Zn6Au3Ir in #11 was studied in r2SCAN meta-GGA, where its N_5d(E_F) of Ir in states/(eV·Ir atom) equals 0.42, its N_5d(E_F) of Au in states/(eV·Au atom) equals 0.056 and its N_3d(E_F) of Zn in states/(eV·Zn atom) equals 0.007.
Ga3Mg in #139 was studied in r2SCAN meta-GGA, where its N_4s(E_F) of Ga in states/(eV·Ga atom) equals 0.11 and its N_4p(E_F) of Ga in states/(eV·Ga atom) equals 0.28.
TiMo3 in Immm was studied in r2SCAN meta-GGA, where its N_3d(E_F) of Ti in states/(eV·Ti atom) equals 0.75 and its N_4d(E_F) of Mo in states/(eV·Mo atom) equals 0.44.
Y6BiP2Te3 in C2/m was studied in r2SCAN+rVV10, where its N_4d(E_F) of Y in states/(eV·Y atom) equals 0.48, its N_6s(E_F) of Bi in states/(eV·Bi atom) equals 0.004, its N_6p(E_F) of Bi in states/(eV·Bi atom) equals 0.085, its N_3p(E_F) of P in states/(eV·P atom) equals 0.035, its N_5s(E_F) of Te in states/(eV·Te atom) equals 0.002 and its N_5p(E_F) of Te in states/(eV·Te atom) equals 0.059.
Within r2SCAN meta-GGA, InCu3Rb2F12 in #12 is found to have a N_3d(E_F) of Cu in states/(eV·Cu atom) of 0.28, a N_5s(E_F) of In in states/(eV·In atom) of 0.003, a N_5p(E_F) of In in states/(eV·In atom) of 0.001 and a N_2p(E_F) of F in states/(eV·F atom) of 0.032.
SnInPd2Ba in #129 was studied in r2SCAN meta-GGA, where its N_5d(E_F) of Ba in states/(eV·Ba atom) equals 0.68, its N_4d(E_F) of Pd in states/(eV·Pd atom) equals 0.26, its N_5s(E_F) of In in states/(eV·In atom) equals 0.046, its N_5p(E_F) of In in states/(eV·In atom) equals 0.89, its N_5s(E_F) of Sn in states/(eV·Sn atom) equals 0.054 and its N_5p(E_F) of Sn in states/(eV·Sn atom) equals 0.77.
In2CuSc in #63 was studied in r2SCAN meta-GGA, where its N_3d(E_F) of Sc in states/(eV·Sc atom) equals 0.98, its N_3d(E_F) of Cu in states/(eV·Cu atom) equals 0.10, its N_5s(E_F) of In in states/(eV·In atom) equals 0.065 and its N_5p(E_F) of In in states/(eV·In atom) equals 0.23.
Au5Pd4Sc in #2 was studied in r2SCAN meta-GGA, where its N_3d(E_F) of Sc in states/(eV·Sc atom) equals 0.32, its N_4d(E_F) of Pd in states/(eV·Pd atom) equals 0.21 and its N_5d(E_F) of Au in states/(eV·Au atom) equals 0.095.
Within r2SCAN meta-GGA, NiCoV2 in #123 is found to have a N_3d(E_F) of V in states/(eV·V atom) of 1.14, a N_3d(E_F) of Co in states/(eV·Co atom) of 0.42 and a N_3d(E_F) of Ni in states/(eV·Ni atom) of 0.45.
Within r2SCAN meta-GGA, YSc5In2 in Pbam is found to have a N_4d(E_F) of Y in states/(eV·Y atom) of 0.64, a N_3d(E_F) of Sc in states/(eV·Sc atom) of 0.78, a N_5s(E_F) of In in states/(eV·In atom) of 0.004 and a N_5p(E_F) of In in states/(eV·In atom) of 0.18.
CuPdZrSi2 in #119 was studied in r2SCAN meta-GGA, where its N_4d(E_F) of Zr in states/(eV·Zr atom) equals 0.69, its N_4d(E_F) of Pd in states/(eV·Pd atom) equals 0.14, its N_3d(E_F) of Cu in states/(eV·Cu atom) equals 0.070 and its N_3p(E_F) of Si in states/(eV·Si atom) equals 0.14.
Within r2SCAN meta-GGA, MgHf2Zn6 in P6/mmm is found to have a N_5d(E_F) of Hf in states/(eV·Hf atom) of 0.92 and a N_3d(E_F) of Zn in states/(eV·Zn atom) of 0.013.
GaRu3Y4 in #123 was studied in r2SCAN meta-GGA, where its N_4d(E_F) of Y in states/(eV·Y atom) equals 0.42, its N_4d(E_F) of Ru in states/(eV·Ru atom) equals 0.51, its N_4s(E_F) of Ga in states/(eV·Ga atom) equals 0.058 and its N_4p(E_F) of Ga in states/(eV·Ga atom) equals 0.47.
InCuPd2Sc4 in #166 was studied in r2SCAN meta-GGA, where its N_3d(E_F) of Sc in states/(eV·Sc atom) equals 0.73, its N_4d(E_F) of Pd in states/(eV·Pd atom) equals 0.20, its N_3d(E_F) of Cu in states/(eV·Cu atom) equals 0.076, its N_5s(E_F) of In in states/(eV·In atom) equals 0.041 and its N_5p(E_F) of In in states/(eV·In atom) equals 0.27.
Within r2SCAN meta-GGA, GaBa4Ge3 in #25 is found to have a N_5d(E_F) of Ba in states/(eV·Ba atom) of 0.35, a N_4s(E_F) of Ga in states/(eV·Ga atom) of 0.016, a N_4p(E_F) of Ga in states/(eV·Ga atom) of 0.65, a N_4s(E_F) of Ge in states/(eV·Ge atom) of 0.009 and a N_4p(E_F) of Ge in states/(eV·Ge atom) of 0.11.
Ni4MnSi in #12 was studied in r2SCAN meta-GGA, where its N_3d(E_F) of Mn in states/(eV·Mn atom) equals 0.31, its N_3d(E_F) of Ni in states/(eV·Ni atom) equals 0.49 and its N_3p(E_F) of Si in states/(eV·Si atom) equals 0.22.